When an O atom (bonded to 2 In and 3 Zn; to 1 In and 3 Zn without the defect; 3.14 Å from the defect) at interstitial H (charge -1; as H on metal; nearest metals Zn at 1.6 Å, Ga at 2.0 Å, Zn at 3.0 Å, Zn at 3.1 Å and In at 3.2 Å) in low-density amorphous InGaZnO4 (5.53 g/cm³) is calculated with DFT-r2SCAN (remark: such values missed their lab check; a learned potential made the glass; usually not the lowest form at this charge), the C_Q (e²qQ/h) of ¹⁷O is 3.51 MHz and the electric field gradient asymmetry parameter is 0.18.